DFT results

DFT (r2SCAN) run on rhombohedral Pb3In2Zr3C2 (space group R-3m, #166) finished: formation energy = -0.51 eV per atom
optB86b-vdW run on rhombohedral SnCdI4 (space group R-3m, #166) finished: mass density = 5.38 g/cm³, energy relative to the most stable decomposition products = 6 meV atom⁻¹